CsRbPtI<sub>6</sub> in F-43m by PBE (remark: doubtful: it includes the strain energy of another functional's geometry) => energy of mixing from Rb2PtI6 and Cs2PtI6 in the Fm-3m structure 0.406 meV/atom